First-principles data

## Pb2HfZrO6 in P4/mmm, no. 123
mBJ results
remark: doubtful
directionally averaged hole effective mass (harmonic mean): 0.595 m_0

## Mo4S3Se4Te in Cm, +1.6% uniaxial strain along [010], other dimensions held
PBE+D3(BJ) results
directionally averaged hole effective mass (harmonic mean): 0.931 m_0
strain energy: 2.667 meV/atom
applied uniaxial stress (σ > 0 for tension): 2.893 GPa

## BaGeO2, sheet, same cell size and shape as PbGeO2
WC results
directionally averaged hole effective mass (harmonic mean): 1.817 m_0

## Rb2Au2I5Cl in Cm
r2SCAN results
directionally averaged hole effective mass (harmonic mean): 0.338 m_0

## SnSi4C5 in R3m, no. 160, under uniaxial strain of -1.6% in the [0001] direction
PBE results
directionally averaged hole effective mass (harmonic mean): 0.632 m_0
strain energy: 4.469 meV/atom
applied uniaxial stress (σ > 0 for tension): -7.664 GPa

## AlB7N8 in Pmm2, no. 25
optB88-vdW results
remark: doubtful
directionally averaged hole effective mass (harmonic mean): 1.274 m_0

## AuInO3 in C2/c, no. 15
PBE results
remark: doubtful
directionally averaged hole effective mass (harmonic mean): 1.841 m_0

## NaLaTi2O6 in Amm2, no. 38, same cell size and shape as NaLaHf2O6
PBE results
directionally averaged hole effective mass (harmonic mean): 1.449 m_0

## Sc4YAlN6 in C2/m, no. 12
r2SCAN results
directionally averaged hole effective mass (harmonic mean): 0.393 m_0

## Pb2SnTiO6 in P4/mmm
PBE results
directionally averaged hole effective mass (harmonic mean): 0.469 m_0

## Ge2ZrTiO6 in I4mm, no. 107
mBJ results
directionally averaged hole effective mass (harmonic mean): 0.850 m_0

## Ga2InP3 in P3m1, no. 156, (0001) in-plane biaxial strain of -0.75%
optB88-vdW results
directionally averaged hole effective mass (harmonic mean): 0.198 m_0

## SrCaO2 in Pnma, no. 62
PBE results
directionally averaged hole effective mass (harmonic mean): 1.330 m_0

## ZrTiO4 in Pmn21, no. 31
r2SCAN results
remark: doubtful
directionally averaged hole effective mass (harmonic mean): 4.359 m_0

## In5GaAl2N8 in Cm, no. 8, (001) in-plane biaxial strain of -2.4%
r2SCAN results
directionally averaged hole effective mass (harmonic mean): 0.390 m_0
strain energy: 14.11 meV/atom
average in-plane normal stress (+ tensile, − compressive): -6.904 GPa

## GeSi2O6 in C2, +1% uniaxial strain along [001]
PBE results
remark: doubtful
directionally averaged hole effective mass (harmonic mean): 3.367 m_0

## ScIn2GaO6 in R3, no. 146, (0001) in-plane biaxial strain of -1%
r2SCAN results
remark: doubtful
directionally averaged hole effective mass (harmonic mean): 1.657 m_0

## BiNbO4 in Cmmm, no. 65
PBE results
directionally averaged hole effective mass (harmonic mean): 0.383 m_0

## defect chalcopyrite ZnGa2S4, (001) biaxial strain, ε_∥ = +2%, ε_⊥ = 0
PBEsol results
directionally averaged hole effective mass (harmonic mean): 0.445 m_0
strain energy: 4.594 meV/atom
average in-plane normal stress (+ tensile, − compressive): 1.907 GPa

## LaYAl2O6 in I-42m
LDA results
directionally averaged hole effective mass (harmonic mean): 1.080 m_0

## MgZn5O6 in P3m1, no. 156
LDA results
directionally averaged hole effective mass (harmonic mean): 0.616 m_0

## WMo2S6 in Cm, no. 8, (001) biaxial strain, ε_∥ = +3%, ε_⊥ = 0
GFN1-xTB (tight binding) results
directionally averaged hole effective mass (harmonic mean): 0.888 m_0
strain energy: 19.36 meV/atom
average in-plane normal stress (+ tensile, − compressive): 5.628 GPa

## Pb2MgF6 in P-3m1, no. 164
PBE results
directionally averaged hole effective mass (harmonic mean): 5.162 m_0

## Al4SbAs3 in P3m1, no. 156
PBEsol results
directionally averaged hole effective mass (harmonic mean): 0.263 m_0
shear modulus (VRH average): 34.66 GPa
E_VRH: 88.55 GPa
C11: 117.0 GPa
C12: 45.31 GPa

## HfWO5 in Pmn21, no. 31, under 16 GPa pressure
TPSS results
remark: doubtful
directionally averaged hole effective mass (harmonic mean): 1.527 m_0

## MgGeNP in P3m1
PBEsol results
directionally averaged hole effective mass (harmonic mean): 0.321 m_0

## Ba3Sn2TiO9 in P4/mmm, no. 123
r2SCAN+rVV10 results
directionally averaged hole effective mass (harmonic mean): 1.812 m_0

## GeTi2O6 in C222
PBE results
remark: doubtful
directionally averaged hole effective mass (harmonic mean): 2.339 m_0

## Mg3ZnF8 in Pmmm, no. 47
GLLB-SC results
remark: doubtful
directionally averaged hole effective mass (harmonic mean): 2.292 m_0

## SnWO5 in Pmn21, no. 31, (001) in-plane biaxial strain of -3%
vdW-DF2 results
remark: doubtful
directionally averaged hole effective mass (harmonic mean): 2.137 m_0

## PbCaHf2O6 in P4/mmm, no. 123, under 1.5 GPa pressure
PBEsol results
directionally averaged hole effective mass (harmonic mean): 0.514 m_0

## CaSO4 in F-43m, no. 216, under uniaxial strain of +2% in the [111] direction
r2SCAN results
remark: doubtful
directionally averaged hole effective mass (harmonic mean): 4.046 m_0